First-principles data

Compound	Case	Theory	Remark	Result
amorphous InGaZnO_x (In/Ga/Zn molar ratio 1/3/6)	Zn atom (with a share of the trapped electrons; neighbours O at 1.99, 2.13 and 2.22 Å; nearest metal Zn at 2.51 Å; 2.69 Å from the defect) at interstitial H (charge -1; as a hydroxyl; nearest metals Zn at 2.5 Å, Zn at 2.6 Å, Zn at 2.7 Å, Ga at 2.8 Å and Ga at 2.8 Å)	HSE06 on r2SCAN geometries	such values missed their lab check; a learned potential made the glass; metals trap two of the electrons, and in HSE06 such forms are almost never as stable as charge +1	⁶⁷Zn quadrupolar coupling constant C_Q 29.1 MHz; quadrupolar asymmetry parameter η_Q 0.66
amorphous InGaZnO4	Zn atom (bonded to 5 O; to 4 O without the defect; 2.62 Å from the defect) at interstitial H (charge -1; as a hydroxyl; nearest metals Ga at 2.6 Å, Zn at 2.6 Å, Zn at 2.8 Å, In at 2.9 Å and In at 3.1 Å)	r2SCAN meta-GGA	such values missed their lab check; a learned potential made the glass; metals trap two of the electrons, and in HSE06 such forms are almost never as stable as charge +1	⁶⁷Zn quadrupolar coupling constant C_Q 16.7 MHz; quadrupolar asymmetry parameter η_Q 0.70
a-In-Zn-O (cation ratio In:Zn = 1:2)	Zn atom (bonded to 4 O at 1.95 to 2.02 Å), defect-free, quenched sample 1	HSE06 on r2SCAN geometries	such values missed their lab check; a learned potential made the glass	⁶⁷Zn quadrupolar coupling constant C_Q 15.8 MHz
amorphous InGaZnO_x (In/Ga/Zn molar ratio 2/1/1)	Zn atom (bonded to 4 O at 1.95 to 2.03 Å), defect-free, quenched sample 1	LAK on r2SCAN geometries	such values missed their lab check; a learned potential made the glass	⁶⁷Zn quadrupolar coupling constant C_Q -20.5 MHz
amorphous InGaZnO_x (In/Ga/Zn molar ratio 5/1/6)	Zn atom (neighbours O at 1.85, 1.96, 1.98 and 2.33 Å; nearest metal In at 2.70 Å; 2.7 Å from the defect) at an O vacancy (charge +2; the missing O was bonded to 3 In and 1 Zn; nearest metals In at 2.4 Å, In at 2.5 Å, Zn at 2.7 Å, In at 2.9 Å and Zn at 3.1 Å)	r2SCAN meta-GGA	such values missed their lab check; a learned potential made the glass	⁶⁷Zn quadrupolar coupling constant C_Q 40.2 MHz; quadrupolar asymmetry parameter η_Q 0.53
amorphous InGaZnO_x (In/Ga/Zn molar ratio 1/3/2)	Zn atom (bonded to 4 O; to 5 O without the defect; 2.31 Å from the defect) at an O vacancy holding one H (charge +1; as H on metal; the missing O was bonded to 1 In, 1 Ga and 2 Zn; nearest metals Ga at 1.7 Å, Zn at 2.1 Å, Zn at 2.3 Å, In at 2.8 Å and Ga at 3.5 Å)	LAK on r2SCAN geometries	such values missed their lab check; a learned potential made the glass	⁶⁷Zn quadrupolar coupling constant C_Q 27.7 MHz
a-In-Zn-O (cation ratio In:Zn = 1:3)	Zn atom (bonded to 4 O at 1.90 to 2.08 Å), defect-free, quenched sample 2	r2SCAN with semicore states	such values missed their lab check; a learned potential made the glass	⁶⁷Zn quadrupolar coupling constant C_Q -29.2 MHz
amorphous In-Ga-Zn oxide (In:Ga:Zn = 2:2:1)	Zn atom (bonded to 4 O at 1.87 to 2.03 Å), defect-free, quenched sample 1	HSE06 on r2SCAN geometries	such values missed their lab check; a learned potential made the glass	⁶⁷Zn quadrupolar coupling constant C_Q -30.3 MHz